PtPdSi<sub>2</sub>(010) (P2<sub>1</sub>/m), film thickness 3.6 Å
functional: DFT-LDA
average nearest-neighbor distance: 2.398 Å
distance between the top and bottom atomic planes of the slab: 2.593 Å
minimum interatomic distance: 2.391 Å

HfTiN<sub>2</sub>(010) (Pmmn), film thickness 8.8 Å
functional: GGA-PBE
average nearest-neighbor distance: 2.121 Å
distance between the top and bottom atomic planes of the slab: 6.708 Å
minimum interatomic distance: 2.036 Å

Ta<sub>2</sub>W<sub>3</sub>(010) (Fmmm), film thickness 4.6 Å
functional: GGA-PBEsol
average nearest-neighbor distance: 2.635 Å
distance between the top and bottom atomic planes of the slab: 2.281 Å
minimum interatomic distance: 2.552 Å

NbS2Cl2 (C2/m), sheet, 2 layers
functional: PBE+D3(BJ)
average nearest-neighbor distance: 2.328 Å
thickness t measured between outermost atomic centres: 10.28 Å
average interlayer spacing: 6.220 Å

ZrPtS<sub>2</sub>Se<sub>2</sub> (Pm), freestanding sheet, 1L
functional: rev-vdW-DF2
average nearest-neighbor distance: 2.476 Å
thickness t measured between outermost atomic centres: 3.289 Å
a-axis length: 3.660 Å
b-axis length: 6.024 Å

AlB<sub>2</sub>P<sub>2</sub>Sb(11-20) (P3m1), film thickness 3.6 Å
functional: GGA-PBE
average nearest-neighbor distance: 1.999 Å
distance between the top and bottom atomic planes of the slab: 2.571 Å
minimum interatomic distance: 1.840 Å

GaAlN<sub>2</sub>(11-20) (P3m1), film thickness 4.8 Å
functional: GGA-PBE
average nearest-neighbor distance: 1.857 Å
distance between the top and bottom atomic planes of the slab: 3.317 Å
minimum interatomic distance: 1.792 Å

ZrTiN<sub>2</sub>(100) (Pmmn), film thickness 9.3 Å
functional: GGA-PBE
average nearest-neighbor distance: 2.090 Å
distance between the top and bottom atomic planes of the slab: 7.833 Å
minimum interatomic distance: 1.980 Å

MoGeSi(100) (I4mm), film thickness 4.9 Å
functional: GGA-PBE
average nearest-neighbor distance: 2.502 Å
distance between the top and bottom atomic planes of the slab: 3.652 Å
minimum interatomic distance: 2.362 Å

IrAl3 (C2/m), (010) surface, 8.7 Å film
functional: GGA-PBEsol
average nearest-neighbor distance: 2.575 Å
distance between the top and bottom atomic planes of the slab: 7.439 Å
minimum interatomic distance: 2.511 Å

In<sub>2</sub>AlAs<sub>3</sub>(100) (I-4m2), film thickness 6.4 Å
functional: GGA-PBE
average nearest-neighbor distance: 2.580 Å
distance between the top and bottom atomic planes of the slab: 4.887 Å
minimum interatomic distance: 2.473 Å

CoCu(11-20) (P-6m2), film thickness 4.9 Å
functional: GGA-PBEsol
average nearest-neighbor distance: 2.349 Å
distance between the top and bottom atomic planes of the slab: 3.645 Å
minimum interatomic distance: 2.297 Å

ZnPt(001) (P2<sub>1</sub>3), film thickness 9.7 Å
functional: GGA-PBEsol
average nearest-neighbor distance: 2.533 Å
distance between the top and bottom atomic planes of the slab: 8.119 Å
minimum interatomic distance: 2.480 Å

InAl<sub>4</sub>P<sub>2</sub>As<sub>3</sub>(11-20) (R3m), film thickness 8.0 Å
functional: GGA-PBEsol
average nearest-neighbor distance: 2.405 Å
distance between the top and bottom atomic planes of the slab: 7.166 Å
minimum interatomic distance: 2.327 Å

graphite (C) (P6<sub>3</sub>/mmc), freestanding sheet, 2L
functional: rev-vdW-DF2
average nearest-neighbor distance: 1.425 Å
thickness t measured between outermost atomic centres: 3.365 Å
average interlayer spacing: 3.364 Å

wolframite InTaO4 (P2/c), (001) surface, 7.8 Å film
functional: r²SCAN
average nearest-neighbor distance: 1.936 Å
distance between the top and bottom atomic planes of the slab: 6.875 Å
minimum interatomic distance: 1.826 Å

NbW3Te2S2Se4, sheet
functional: r²SCAN
average nearest-neighbor distance: 2.509 Å
thickness t measured between outermost atomic centres: 3.802 Å
a-axis length: 6.753 Å
b-axis length: 6.757 Å
average distance between S and its 3 nearest neighbours: 2.417 Å
average distance between Te and its 3 nearest neighbours: 2.752 Å

LaCuGe(11-20) (P6<sub>3</sub>/mmc), film thickness 6.4 Å
functional: GGA-PBEsol
average nearest-neighbor distance: 2.616 Å
distance between the top and bottom atomic planes of the slab: 4.367 Å
minimum interatomic distance: 2.400 Å

HfTiO4 (C2/m), (100) surface, 15.1 Å film
functional: GGA-PBEsol
average nearest-neighbor distance: 1.942 Å
distance between the top and bottom atomic planes of the slab: 13.50 Å
minimum interatomic distance: 1.881 Å

K2TiF6 (P-3m1), (10-10) surface, 9.9 Å film
functional: r²SCAN
average nearest-neighbor distance: 2.058 Å
distance between the top and bottom atomic planes of the slab: 8.045 Å
minimum interatomic distance: 1.850 Å

Mg<sub>3</sub>Ru<sub>2</sub>(001) (P4<sub>1</sub>32), film thickness 7.0 Å
functional: GGA-PBE
average nearest-neighbor distance: 2.626 Å
distance between the top and bottom atomic planes of the slab: 6.497 Å
minimum interatomic distance: 2.412 Å

CoNbO4 (C2/m), (100) surface, 5.8 Å film
functional: GGA-PBEsol
average nearest-neighbor distance: 1.893 Å
distance between the top and bottom atomic planes of the slab: 4.224 Å
minimum interatomic distance: 1.822 Å

beta-Sn<sub>3</sub>N<sub>4</sub>(0001) (P6<sub>3</sub>/m), film thickness 8.7 Å
functional: GGA-PBE
average nearest-neighbor distance: 2.030 Å
distance between the top and bottom atomic planes of the slab: 7.708 Å
minimum interatomic distance: 1.971 Å

In<sub>3</sub>Al<sub>2</sub>P<sub>5</sub>(11-20) (R3m), film thickness 8.2 Å
functional: GGA-PBE
average nearest-neighbor distance: 2.451 Å
distance between the top and bottom atomic planes of the slab: 6.927 Å
minimum interatomic distance: 2.327 Å